Calculated properties

1. c-boron nitride: GW (G₀W₀@PBE) theoretical VBM–CBM gap 6.04 eV; vs lab value: band gap 6.4 eV (zincblende, 300 K)
2. cubic calcium titanium trioxide: PBEsol effective mass of electrons 0.53 mₑ
3. Zr6SiGeO16 [No. 5]: PBEsol theoretical VBM–CBM gap 3.86 eV
4. ZrS2, sheet, +4.8% uniaxial strain in its plane, at right angles to a shortest lattice vector: r2SCAN ΔE vs. the undeformed cell 19.94 meV per atom, 2D uniaxial stress σ (positive in tension) 3.487 N/m